wurtzite SiGe(112̄0) slab [P6₃mc], film thickness: 3.9 Å, termination: H
functional: r2SCAN meta-GGA
nucleus-to-nucleus film thickness excluding hydrogen atoms: 1.909 angstrom
shortest distance between non-H atoms: 2.376 angstrom

4H-Ge(101̄0) slab [P6₃/mmc], film thickness: 3.5 Å, termination: H
functional: r2SCAN meta-GGA
nucleus-to-nucleus film thickness excluding hydrogen atoms: 2.190 angstrom
shortest distance between non-H atoms: 2.420 angstrom